First-principles data

We ran HSE12s on the (001) surface of Ti3Ni (Cmcm) (6.1 Å film) and found that its work function φ is 3.98 eV.

When Cu2RhSc3 (10-10) (P-3m1) (7.8 Å film) is calculated with hybrid DFT (HSE06) (remark: doubtful: it includes the strain energy of another functional's geometry), the surface formation energy is 1.63 J m-2.

When a neutral vacancy on the hafnium sublattice (V_Hf) (next to 4 C and 2 N) in Ta2Hf2C3N (Pmmm) (32-atom cell) is calculated with MS1, the density of states within about 0.4 eV of the Fermi energy is 0.189 states/eV per atom.

We ran DFT-PBEsol on Au3O4 (0 0 1) (P2_1/c) (8.1 Å film) and found that its surface formation energy is 1.23 J m-2.

When SnMn3 (P6_3/mmc) is calculated with OFR2, the magnetic moment is 1.31 μ_B/atom.

When Be substituting for Pt in A15 Nb3Pt (Pm-3n) (1 in 8) is calculated with DFT (r2SCAN), the energy of substitution is 1.52 eV.

When Pd2PtTe3Se3 (R3) is calculated with r2SCAN+rVV10, the E_form is -0.37 eV per atom.

We ran DFT-PBEsol on FeZr3N (1 1 0) (Cmcm) (6.2 Å film) and found that its work function φ is 3.05 eV.

When MnCrVGe (1 1 0) (F-43m) (8.1 Å film) is calculated with r2SCAN+rVV10 (remark: doubtful), the work function φ is 4.70 eV.

When a neutral Hf vacancy (3-fold site) in Hf4ZnN2 (P21/m) (28-atom cell) is calculated with r2SCAN+SOC, the density of states within about 0.4 eV of the Fermi energy is 0.373 states/eV per atom.

When a sulfur substitutional on oxygen (S_O) in rhombohedral CuLaO3 (1 in 24) is calculated with SevenNet-0 (machine-learned potential), the energy of substitution is 2.55 eV.

When Al3NiPt2Zr2Hf (Amm2) is calculated with DFT (r2SCAN), the length of lattice vector a is 3.548 Å, the cell length b is 12.20 Å, the cell length c is 7.070 Å, the density ρ is 9.670 g/cm^3, the average nearest-neighbour interatomic distance is 2.631 Å and the mean separation ⟨d⟩ between platinum and its 9 closest neighbors is 2.773 Å.

We ran HISS on K2MnI5 (I4mm) and found that its magnetic moment is 0.50 μ_B/atom.

When Ga21In3Te10Br2S12 (P3) (far pair) is calculated with rVV10, the closest separation of the Br atom pair is 6.742 Å.

When a neutral Te-on-Zn antisite (site 7 of 7) in Zn7S2Te5 (R3m) (42-atom cell, from the pure elements) is calculated with r2SCAN+SOC (remark: doubtful: it includes the strain energy of another functional's geometry), the energy of formation is 2.13 eV.

We ran MS0 on a neutral vacancy on the iridium sublattice (V_Ir) (next to 11 Ir and 1 Nb) in Ir8Nb (I4/mmm) (27-atom cell, Nb-rich) (remark: doubtful: it includes the strain energy of another functional's geometry) and found that its energy of formation is 2.67 eV.